La$_2$NiAu$_3$Sn$_4$ (P-4m2, tetragonal) | r²SCAN | quadrupole coupling size (Ni): 3.43 MHz | highest NQR line (Ni): 1.72 MHz
Ti$_8$IrSi$_2$ (C2/m, monoclinic) | r²SCAN | interband ε2 (3 eV): 16 | interband ε2 (5 eV): 8.7